First-principles data

Within r2SCAN+D4, ZnB28N28 (P321) is found to have an enthalpy of formation of -1.34 eV/atom. Within DFT (r2SCAN), Cs2RbTlF6 (cesium rubidium thallium fluoride) (Fm-3m) is found to have an enthalpy of formation of -2.66 eV/atom. NbNiB2 (niobium nickel boride) (Pnma) was studied in DFT (r2SCAN), where its enthalpy of formation equals -0.67 eV/atom. Within optB86b-vdW, SbTe3 (P-3m1) is found to have an enthalpy of formation of -0.04 eV/atom. CsNa2BP2 (I4/mmm) was studied in r2SCAN+rVV10, where its enthalpy of formation equals -0.53 eV/atom. MgAuIn (F-43m) was studied in DFT (r2SCAN), where its enthalpy of formation equals -0.47 eV/atom. Within DFT-PBE, TaWSi (tantalum tungsten silicide) (P-62m) is found to have an enthalpy of formation of -0.42 eV/atom. Within DFT (r2SCAN), RbYBr4 (rubidium yttrium bromide) (Cmc2_1) is found to have an enthalpy of formation of -2.10 eV/atom.